Computed values

niobium cluster (n = 4) on a monolayer MoSe₂ support, lowest-energy structure found, unreacted with the surface by r²SCAN+rVV10 (remark: this method missed its lab check; rests on an intact structure that is metastable against reacting with the surface) → fragmentation energy into adsorbed clusters of 2 and 2 atoms 4.30 eV